First-principles data

## YGaN₂ (P4̄m2)
GGA-PBEsol results
remark: without LO-TO splitting
highest-frequency Γ mode without LO–TO splitting: 602 cm⁻¹